Within r²SCAN, interstitial O in zinc-blende CdS (F-43m) is found to have a Bader charge on O for defect charge state q = +1 of -1.17 e, a Bader charge on O for defect charge state q = 0 of -1.22 e and a Bader charge on O for defect charge state q = -2 of -1.24 e.
Within ωB97M-V with measured sublimation enthalpies, the reaction MoOCl4(g) + 2 CH3CH2OH(g) → Mo(s) + 2 CH3CHO(g) + 1/2 O2(g) + 4 HCl(g) (remark: this method missed its lab check) is found to have a reaction enthalpy at 298 K of 2.71 eV.